Simulation summary

1. W substituting for Al at the coincidence interface of NiAl(110) with Ru(0001), one solute atom per 0.93 nm², matched at 8:15 surface cells, rotated by 30°, Ru strained by -0.2% and -2.2%: r²SCAN (remark: not checked against measurements; an idealized interface, with no sites tried inside the Ru) ΔE<sub>seg</sub> for the lowest-energy segregation site, bulk NiAl substitutional reference (negative = attractive) -0.70 eV